{"compound": "orthorhombic Ti₃Ni₂Ga₆", "space_group": "Pmmn", "method": "GGA-PBE", "formation energy [eV per atom]": -0.43}
{"compound": "HfTaSi4", "space_group": "F222", "method": "DFT-LDA", "remark": "doubtful: it includes the strain energy of another functional's geometry", "formation energy [eV per atom]": -0.58}
{"compound": "rhombohedral ordered Sn₀.₁₂₅Ge₀.₁₂₅Si₀.₇₅", "space_group": "R3m", "method": "PET-MAD-S 1.6 (machine-learned potential)", "formation energy [eV per atom]": 0.07}
{"compound": "trigonal PbSi₂", "space_group": "P3m1", "method": "r²SCAN", "formation energy [eV per atom]": 0.26}
{"compound": "rhombohedral PtMn", "space_group": "R3̄m", "method": "GGA-PBEsol", "remark": "not the ground state; doubtful", "formation energy [eV per atom]": -0.05}
{"compound": "ScAlO3", "space_group": "Cm", "method": "SevenNet-l3i5 (machine-learned potential)", "formation energy [eV per atom]": -3.14}
{"compound": "hexagonal PtTe", "space_group": "P6₃/mmc", "method": "PET-OMat-S (machine-learned potential)", "formation energy [eV per atom]": -0.22}
{"compound": "CaCr2PAs", "space_group": "I4mm", "method": "DFT-LDA", "remark": "doubtful: it includes the strain energy of another functional's geometry", "formation energy [eV per atom]": -0.56}
{"compound": "rhombohedral InGa₂AlO₆", "space_group": "R3", "method": "GGA-PBEsol", "remark": "doubtful: it includes the strain energy of another functional's geometry", "formation energy [eV per atom]": -2.12}
{"compound": "trigonal GaIn₅N₆", "space_group": "P3m1", "method": "GGA-PBE", "remark": "doubtful: it includes the strain energy of another functional's geometry", "formation energy [eV per atom]": -0.06}
{"compound": "Mg2Cr2Ta2O9", "space_group": "C2/c", "method": "PBE+U", "formation energy [eV per atom]": -2.91}
{"compound": "orthorhombic Gd₄Ni₁₃B₄", "space_group": "Cmmm", "method": "PBE+U", "formation energy [eV per atom]": -0.35}
{"compound": "Ru3Co4Ni", "space_group": "Amm2", "method": "revPBE", "remark": "doubtful: it includes the strain energy of another functional's geometry", "formation energy [eV per atom]": 0.15}
{"compound": "Pb2NbSnO6", "space_group": "P4mm", "method": "rSCAN", "formation energy [eV per atom]": -1.89}
{"compound": "Ba3Mo2O7", "space_group": "I4/mmm", "method": "GGA-PBEsol", "formation energy [eV per atom]": -2.54}
{"compound": "chalcopyrite ZnGeSb₂", "method": "PET-OMAD-S (machine-learned potential)", "formation energy [eV per atom]": 0.02}